DFT results

According to SevenNet-l3i5 (machine-learned potential), K$_{2}$RbErI$_{6}$ (space group #146) has an atomic volume of 52 Å3/atom.

At the DFT-r2SCAN level, the Ce-Ag-Cd compound CeAg2Cd (space group Fm-3m) (remark: doubtful) shows an atomic volume of 23 Å3/atom.